r2SCAN+rVV10 predicts that the band of the Si-H stretch of SiH bonded to three C (the higher in wavenumber of 2 such; 2 modes per cell) at the reacting site after the step SiH4(g) → SiH3* + H* (at two bonded surface atoms (bare Si and bare C)) on otherwise H-terminated 4H-SiC(112̄0) (1.1 nm² supercell) (remark: the product may have lower forms) has a lowest harmonic frequency in the band of 2224 1/cm and an upper end of the band's harmonic frequency range of 2237 1/cm.